Simulation summary

Within r2SCAN, Nb2SnB (P63/mmc) is found to have an intrinsic (phonon-limited) resistivity along the easy transport direction at room temperature of 19.27 μΩ cm, a ρ_max/ρ_min over crystal directions of 1.49, a ρ_ph(77 K) from Ziman's formula with r2SCAN of 2.86 μΩ cm, a r2SCAN phonon-limited TCR at room temperature of 0.392 % per K, a τ_Drude (300 K, r2SCAN) of 10.2 fs and an unscreened plasma frequency ω_p from the r²SCAN functional of 4.70 eV.
Ba2Hg (I4/mmm) was studied in r2SCAN, where its intrinsic (phonon-limited) resistivity along the easy transport direction at room temperature equals 36.88 μΩ cm.
Within PBEsol, Th₂AgSi₃ (P6̄m2) is found to have an intrinsic (phonon-limited) resistivity along the easy transport direction at room temperature of 11.35 μΩ cm, a ρ_max/ρ_min over crystal directions of 5.24, a phonon-limited electrical resistivity at 77 K from the Ziman formula of 1.99 μΩ cm, a temperature coefficient of the phonon-limited resistivity at room temperature of 0.39 % per K, a τ_Drude(300 K) of 19.0 fs and a PBEsol plasma energy of 4.07 eV.
Hf₂Ga (I4/mcm) was studied in PBEsol, where its intrinsic (phonon-limited) resistivity along the easy transport direction at room temperature equals 20.74 μΩ cm, its ρ_max/ρ_min over crystal directions equals 2.22, its phonon-limited electrical resistivity at 77 K from the Ziman formula equals 6.25 μΩ cm, its temperature coefficient of the phonon-limited resistivity at room temperature equals 0.35 % per K, its τ_Drude(300 K) equals 8.5 fs and its PBEsol plasma energy equals 4.20 eV.